formula	symmetry	case	theory	remark	result
Sr-La compound SrLa	No. 129	using the CaLa cell parameters	revTPSS	doubtful	mean Fermi velocity 1.929 10⁵ m/s
ordered PbS₀.₈Te₀.₂	No. 166	-	SOGGA	doubtful	electron effective mass 0.13 electron masses
Ge3S5Se	Cm	-	SCAN+rVV10	doubtful: it includes the strain energy of another functional's geometry	formation energy -0.3 eV per atom
Na2GeMoN4	I-4	-1.6% uniaxial strain along [001]	PBEsol	-	theoretical smallest direct gap 1.977 eV